Calculated properties

DFT-HSE06 gives O5Ti2V (Cmcm) a volume of 11.6 Å³ per atom.

DFT-r2SCAN predicts that a neutral O vacancy in Fe19Si12O48 (P-1) has a change of the net moment by a vacancy of -0.22 μB.

HSEsol predicts that Al31P16Sb16Sc (C2) has a formation energy of -0.46 eV per atom.

r2SCAN+rVV10 predicts that BeIn2Te4 (I-4) has a density of 5.62 g/cm³, an energy above competing phases of -4 meV/atom and a cohesive energy of 3.18 eV/atom.

DFT-PBEsol gives Pt3V2 (I4/mmm) a bulk modulus of 270 GPa.

DFT-r2SCAN gives the (111) facet of In2NY6 (Fm-3m) a work function of 3.58 eV.

DFT-r2SCAN predicts that N2Zr3 (Immm) has a magnetic moment of 0.00 μB per atom.

DFT-r2SCAN gives InNi2Tb2 (Cmmm) a volume of 20.3 Å³ per atom.